DFT results

At the rev-vdW-DF2//r2SCAN+rVV10 level, (cyclopentadienyl)tris(dimethylamido)hafnium adsorbed on a full inhibitor layer of CF3COOH (bound by CF3COOH → C2O2F3* + ½ H2; 6.1 per nm²) on bare (111) face of copper (simulation cell cross-section 1.48 nm²) (remark: not checked against measurements; the adsorbed precursor is ionized, so this holds only at about one per cell) shows an adsorption energy for molecular (undissociated) adsorption, negative if favourable of -0.99 eV.